Crystal, System, Theory, Remark, Result
"dissociative electron ionisation of an isolated S(O)H2 molecule into S(O)H⁺, atomic hydrogen and 2 outgoing electrons", -, ωB97M-V//ωB97X-D3(BJ), not checked against measurements, thermochemical threshold energy at 0 K 12.34 eV
α-cristobalite SiO2(101) with 4.9 single silanols per nm², "reaction O-H* + Si(nPr)Cl3 → O-Si(nPr)Cl2* + HCl (first ligand exchange), 1.63 nm² cell", transition-state theory on HSE06-D3(BJ)//r2SCAN+rVV10, r2SCAN+rVV10 missed its lab check on barriers; a higher saddle may lie on the way, "log10 of the rate of crossing the barrier in s⁻¹ (from the gas at 1 Torr, per free site, 100 °C) -4.0; log10 of the rate of crossing the barrier in s⁻¹ (from the gas at 1 Torr, per free site, 200 °C) -3.4; log10 of the rate of crossing the barrier in s⁻¹ (from the gas at 1 Torr, per free site, 300 °C) -3.1; log10 of the rate of crossing the barrier in s⁻¹ (from the gas at 1 Torr, per free site, 400 °C) -2.8; log10 of the rate constant of crossing the barrier in s⁻¹ (from the adsorbed state, 100 °C) -0.2; log10 of the rate constant of crossing the barrier in s⁻¹ (from the adsorbed state, 200 °C) 2.2"
(0001) surface of β-Si3N4 bearing 6.0 NH2 and 6.0 NH per square nanometer, "band of the scissor of CH2 bonded to C and Si (one mode per cell) at the reacting site after the step N-H* + Si(nPr)Cl3 → N-Si(nPr)Cl2* + HCl, 1.5 nm² supercell", PBEsol, "not checked against measurements; the product may have lower forms; rough, from few k-points", "infrared intensity (per cell, summed over both in-plane directions) 0.5 km/mol"
a-InGaZnO4 model prepared by cooling at 3 K/ps, "O atom (neighbours Ga at 1.79 Å (which has 3 O), In at 2.14 Å (5 O), In at 2.25 Å (6 O); 1.99 Å from the defect) at an O vacancy (charge +2; the missing O was bonded to 1 In and 2 Ga; nearest metals Ga at 2.2 Å, In at 2.5 Å, Ga at 2.7 Å, Ga at 3.2 Å and In at 3.7 Å), 1 eV broadening applied, energy calibrant: measured ZnO peak", LAK with a full core hole on r2SCAN geometries, not checked against measurements; a learned potential made the glass; includes a lasting rearrangement of the glass, peak cross-section of the O K-edge absorption (1st of 3 peaks) 1.12 Mb; peak cross-section of the O K-edge absorption (2nd of 3 peaks) 0.93 Mb; peak cross-section of the O K-edge absorption (3rd of 3 peaks) 0.38 Mb